Formula; Case; Method; Force pulling the MoCl back (at 15.01 fs) [eV/Å]; Force pulling the MoCl back (at 30.72 fs) [eV/Å]; Force pulling the MoCl back (at 48.08 fs) [eV/Å]; Force pulling the MoCl back (at 64.49 fs) [eV/Å]; Force pulling the MoCl back (at 86.3 fs) [eV/Å]; Force pulling the MoCl back (at 113.36 fs) [eV/Å]
clean Mo(110) surface after addition of 3.6 Cl/nm²; recoil ejection of MoCl from the surface, kick along the outward normal to the group MoCl as a whole with ligands that it shared with its neighbours, which has 10 Mo-Mo and 2 Cl-Mo bonds to the surface and whose Mo lies 1.92 Å below the highest atom, 0.84 nm² cell at 0 K, one trajectory after a recoil of 9.604 eV; r2SCAN molecular dynamics; 3.23; 3.51; 2.50; 2.29; 2.08; 1.75